| formula | space group | theory | mean Bader basin volume (Y) [Å³] | mean Bader basin volume (Co) [Å³] | mean Bader basin volume (Ge) [Å³] | mean Bader basin volume (C) [Å³] |
|---|---|---|---|---|---|---|
| YCo2GeC | Cmcm | r²SCAN | 13.6 | 12.5 | 16.5 | 12.5 |